Calculated properties

1. bare Co(0001) surface, surface Co atom (bonded to 9 Co, and to Ga of the adsorbate; level with the adsorbate-free surface's top heavy atom; one of 3 alike) beside the adsorbed product of the step GaMe3 → GaMe2* + Me*, coverage 1.19 per nm²: PBEsol ΔSCF on r²SCAN+rVV10 geometries (remark: its lab check passed, but had no case like this; its calibration, in a metal, may not carry over; the product may have lower forms; about the mean of a spin-split line) Co 2p3/2 BE (vs. EF, one-point calibration to experiment) 778.23 eV
2. bare Pt(111) surface, Co atom (in C11H10Co2O5; bonded to 4 C, and to 2 Pt of the surface) of the adsorbed product of the step CCTBA → CO* + C11H10Co2O5* (CCTBA dissociates at its Co-C bond), coverage 0.94 per nm²: RPBE ΔSCF on r²SCAN+rVV10 geometries (remark: its lab check passed, but had no case like this; the program warned about the relaxation's electronic state; its calibration, in a metal, may not carry over; the product may have lower forms; less sure for a transition metal in a compound) Co 2p3/2 BE (vs. EF, one-point calibration to experiment) 778.91 eV